DFT results

formula; symmetry; case; theory; remark; result; experiment
Al4CO4; Cmc2_1; uniaxially strained by +2% along [010], zero transverse strain; r²SCAN; -; "E(ε) − E(0) 2.745 meV per atom; σ_uniaxial (tensile > 0) 3.534 GPa"; -
TaNi; P4/nmm; -; r²SCAN+rVV10; -; cell volume per atom 14.1 Å3/atom; -
MgGa2HfO6; R3; uniaxially strained by +2.4% along [11-20], zero transverse strain; r²SCANh+SOC; -; calculated minimum direct energy gap 5.051 eV; -
AlSb; F-43m; uniaxially strained by -3% along [111], zero transverse strain; revPBE0; -; calculated band gap Eg 2.19 eV; unstrained AlSb (F-43m): band gap 1.63 eV (300 K, bulk)
Ga8P7As; P3m1; -; r²SCAN; without LO-TO splitting; maximum zone-center phonon frequency (no LO-TO splitting) 391 cm^-1; -
InB3N4; Cm; -1% (001) biaxial strain; GGA-PBEsol; -; cell volume per atom 8.5 Å3/atom; -
Cs2PtF4Cl2; I4/mmm; -; DFT-LDA; -; directional harmonic mean hole mass ⟨1/mh*⟩⁻¹ 2.323 m_0; -
BaAu2P2; P2_1/m; -; GGA-PBEsol; -; "mean nearest-neighbour distance 2.703 Å; lattice constant a 4.515 Å; b-axis lattice constant 4.561 Å; c-axis lattice parameter 9.951 Å; β (conventional cell) 90.04 °; mean first-shell distance at the P site 2.572 Å"; -
Ag2HfZn3; P4/mmm; constrained to the Mg2HfZn3 lattice; r²SCAN; -; (ρλ)_c 15.09 10⁻¹⁶ Ω m²; -
KBaOH; P4/nmm; -; GGA-PBEsol; -; cell volume per atom 21.4 Å3/atom; -
FeNiP; P4/nmm; -; PBEsol+DMFT; -; calculated band gap Eg 0.00 eV; -
Hf2Ta3NbC4; C2; -; GGA-PBEsol; -; calculated band gap Eg 0.00 eV; -